First-principles data

CaAs2O6 (space group P-31m)
functional: r²SCAN
ρ: 4.59 g/cm³
decomposition energy (negative if stable): -73 meV per atom
cohesive energy (E_coh): 4.70 eV per atom

InGaO3 (space group R3c, #161)
functional: r²SCAN
ρ: 7.00 g/cm³
decomposition energy (negative if stable): 43 meV per atom
cohesive energy (E_coh): 4.65 eV per atom

Tl2PdAs4Se8 (space group Cm, #8)
functional: r2SCAN+rVV10
ρ: 5.90 g/cm³
decomposition energy (negative if stable): 32 meV per atom
cohesive energy (E_coh): 3.09 eV per atom

LiCu2VS4 (space group P222, #16)
functional: r²SCAN
ρ: 3.14 g/cm³
decomposition energy (negative if stable): 40 meV per atom
cohesive energy (E_coh): 4.10 eV per atom

Sr4As2O (space group I4/mmm, #139)
functional: r2SCAN+rVV10
ρ: 4.52 g/cm³
decomposition energy (negative if stable): -44 meV per atom
cohesive energy (E_coh): 4.27 eV per atom

Cu6Mn13Ga5Te24 (space group C222, #21)
functional: r2SCAN+rVV10
ρ: 5.41 g/cm³
decomposition energy (negative if stable): 31 meV per atom
cohesive energy (E_coh): 3.44 eV per atom
D(EF): 0.12 per eV per atom

CaMnSiS4 (space group Cmcm, #63)
functional: r²SCAN
ρ: 2.62 g/cm³
decomposition energy (negative if stable): 80 meV per atom
cohesive energy (E_coh): 4.41 eV per atom

KCo2As2 (space group I4/mmm)
functional: r²SCAN
ρ: 5.33 g/cm³
decomposition energy (negative if stable): -56 meV per atom
cohesive energy (E_coh): 3.57 eV per atom
D(EF): 0.36 per eV per atom

NaGdTaNbO7 (space group Imma)
functional: r²SCAN
ρ: 6.61 g/cm³
decomposition energy (negative if stable): 86 meV per atom
cohesive energy (E_coh): 6.67 eV per atom

Li4Hg2P2Se (space group P-3m1, #164)
functional: r2SCAN+rVV10
ρ: 5.60 g/cm³
decomposition energy (negative if stable): 92 meV per atom
cohesive energy (E_coh): 2.63 eV per atom

delafossite CuCrO2
functional: r2SCAN+U
ρ: 5.60 g/cm³
decomposition energy (negative if stable): -59 meV per atom

CuAuAl4 (space group P4/mmm)
functional: r²SCAN
ρ: 6.02 g/cm³
decomposition energy (negative if stable): 5 meV per atom
cohesive energy (E_coh): 3.96 eV per atom
D(EF): 0.28 per eV per atom

Ag2Al7 (space group P-31m, #162)
functional: r²SCAN
ρ: 4.59 g/cm³
decomposition energy (negative if stable): 30 meV per atom
cohesive energy (E_coh): 3.42 eV per atom
D(EF): 0.36 per eV per atom

RaTcO3 (space group P63/mmc)
functional: r²SCAN
ρ: 8.53 g/cm³
decomposition energy (negative if stable): -93 meV per atom
cohesive energy (E_coh): 5.58 eV per atom

Lu3YC3 (space group R3c, #161)
functional: r²SCAN
ρ: 9.57 g/cm³
decomposition energy (negative if stable): 18 meV per atom
cohesive energy (E_coh): 6.18 eV per atom

CaDyTiNbO4N2 (space group Pm)
functional: r²SCAN
ρ: 6.08 g/cm³
decomposition energy (negative if stable): 38 meV per atom

TiGeF6 (space group Cc, #9)
functional: r²SCAN
ρ: 3.33 g/cm³
decomposition energy (negative if stable): -8 meV per atom
cohesive energy (E_coh): 4.82 eV per atom

CoTaO4 (space group P-421m)
functional: r²SCAN
ρ: 8.25 g/cm³
decomposition energy (negative if stable): 48 meV per atom
cohesive energy (E_coh): 6.31 eV per atom

Ti2Al2C (space group P-3m1, #164)
functional: r2SCAN+D4
ρ: 3.81 g/cm³
D(EF): 0.395 per eV per atom

Ca2PtZn2P3 (space group P6_3/mmc, #194)
functional: r²SCAN
ρ: 5.33 g/cm³
decomposition energy (negative if stable): 22 meV per atom
cohesive energy (E_coh): 3.86 eV per atom
D(EF): 0.17 per eV per atom

LiZnTiWO6 (space group R3, #146)
functional: r2SCAN+rVV10
ρ: 6.49 g/cm³
cohesive energy (E_coh): 5.84 eV per atom
D(EF): 0.266 per eV per atom

CsZnPbSb (space group I4/mmm, #139)
functional: r2SCAN+rVV10
ρ: 6.14 g/cm³
cohesive energy (E_coh): 2.35 eV per atom
D(EF): 0.286 per eV per atom

HfSi2O6 (space group C2, #5)
functional: r²SCAN
ρ: 4.01 g/cm³
decomposition energy (negative if stable): 144 meV per atom
cohesive energy (E_coh): 6.80 eV per atom

Mg4VO5 (space group R-3m, #166)
functional: r2SCAN+U
ρ: 4.01 g/cm³
decomposition energy (negative if stable): 0 meV per atom

Ni11O12 (space group P-3m1)
functional: r²SCAN
ρ: 6.57 g/cm³
decomposition energy (negative if stable): 41 meV per atom
cohesive energy (E_coh): 4.83 eV per atom
D(EF): 0.46 per eV per atom

Ni11BeGe4 (space group I41/amd)
functional: r²SCAN
ρ: 8.98 g/cm³
decomposition energy (negative if stable): 33 meV per atom
cohesive energy (E_coh): 4.64 eV per atom
D(EF): 0.43 per eV per atom

BiSbAsTe3SI (space group Pm, #6)
functional: rev-vdW-DF2
ρ: 6.22 g/cm³
decomposition energy (negative if stable): 18 meV per atom

Hf2Os3IrZn2 (space group Pn-3m)
functional: r²SCAN
ρ: 16.84 g/cm³
decomposition energy (negative if stable): 256 meV per atom
cohesive energy (E_coh): 6.15 eV per atom
D(EF): 0.97 per eV per atom

GdYCu2O4 (space group P-3m1, #164)
functional: r²SCAN
ρ: 5.80 g/cm³
decomposition energy (negative if stable): 23 meV per atom
cohesive energy (E_coh): 5.95 eV per atom

ZnTeO3 (space group Pbca)
functional: r2SCAN+rVV10
ρ: 5.70 g/cm³
decomposition energy (negative if stable): 1 meV per atom
cohesive energy (E_coh): 3.92 eV per atom
experiment: density 5.31 g/cm³ (experimental, not X-ray density)

Na2AgCu3O6 (space group C2/m, #12)
functional: r2SCAN+U
ρ: 5.26 g/cm³
decomposition energy (negative if stable): 40 meV per atom
D(EF): 0.06 per eV per atom

MgCdP8 (space group C222_1, #20)
functional: r2SCAN+rVV10
ρ: 3.21 g/cm³
decomposition energy (negative if stable): 4 meV per atom
cohesive energy (E_coh): 3.43 eV per atom